Calculated properties

Compound; Space group; System; Functional; Result
Zr4Fe4Si7; I4/mmm; -; r²SCAN; "maximum phonon frequency 458 cm⁻¹; first moment of the normalized phonon density of states 253 cm⁻¹; Debye temperature θD from the average phonon frequency 486 K; maximum phonon gap width Δω_max 14 cm⁻¹; vibrational zero-point energy 47.1 meV atom⁻¹; specific isochoric heat capacity cv at T = 298 K 0.417 kJ/(kg K)"
trigonal Cs2LiScI6; No. 164; -; r²SCAN+rVV10; "average phonon frequency of the Cs atoms 40 cm⁻¹; average phonon frequency of the Li atoms 219 cm⁻¹; average phonon frequency of the Sc atoms 190 cm⁻¹; average phonon frequency of the I atoms 70 cm⁻¹"
trigonal Rb2ZrF6; No. 164; 3d core orbital of zirconium, reference: zirconium, in space group 194; r²SCAN; "binding energy with respect to the top of the valence band 179.18 eV; core-level binding energy shift 0.38 eV; initial-state CLS -3.18 eV; screening contribution to ΔEB 3.56 eV"
CuZnCoF6; C2/c; -; r²SCAN+U and HSE06; static dielectric constant κ 6.5